DFT results

rhombohedral thallium bismuth sulfide [R3m, No. 160] was studied in DFT (PBEsol) (remark: without LO-TO splitting), where its ω$_{max}$(Γ) equals 243 1/cm.
NaCuC2 [P4/mmm] was studied in r2SCAN meta-GGA (remark: without LO-TO splitting), where its ω$_{max}$(Γ) equals 2001 1/cm.
HfTi2Hg3 [P4/mmm] was studied in PET-OMat-S (machine-learned potential), where its atomic volume equals 19.7 Å3/atom.
monoclinic Rb$_3$NaAuICl$_2$ [Pm, No. 6] was studied in DSH+SOC, where its theoretical electronic band gap equals 4.59 eV.
NiAs-type NbS [P63/mmc] was studied in PBEsol+DMFT, where its maximum long-time d-shell magnetic moment in the paramagnetic phase equals 0.122 μB, its maximum equal-time d-shell moment equals 1.693 μB and its quasiparticle mass enhancement equals 1.126.
Within r2SCAN meta-GGA, triclinic ordered AuSn$_{0.5}$Ge$_{0.5}$As [P1, No. 1] is found to have a Γ-point frequency of the computational cell's topmost phonon branch of 246.0 1/cm and an alloy formation enthalpy from the C2 parent compounds AuSnAs and AuGeAs of 11.20 meV/atom.
Within TPSS, tetragonal YGaOSe$_2$ [P4/nmm, No. 129] (remark: doubtful: it includes the strain energy of another functional's geometry) is found to have an E$_f$ of -1.85 eV per atom.
orthorhombic Ti$_2$GaGe$_3$ [Amm2, No. 38] (+2.4% (001) biaxial strain, out-of-plane dimension fixed) was studied in DFT (PBEsol) (remark: without LO-TO splitting), where its ω$_{max}$(Γ) equals 270 1/cm.
Within r²SCAN+SOC, trigonal LiZrSe$_2$ [P$\bar{3}$m1, No. 164] (uniaxially strained by -1.5% along [0001]) is found to have an atomic volume of 20.0 Å3/atom.
tetragonal TiFeNiSi$_2$ [I$\bar{4}$m2, No. 119] was studied in r2SCAN meta-GGA, where its atomic volume equals 12.8 Å3/atom.
rhombohedral ScGaZnO$_4$ [R3m, No. 160] (-0.75% (0001) biaxial strain) was studied in DFT (PBEsol), where its atomic volume equals 11.1 Å3/atom.
tetragonal Ba$_4$BiTe$_2$Br [I4/mmm, No. 139] was studied in r2SCAN meta-GGA, where its atomic volume equals 43.8 Å3/atom.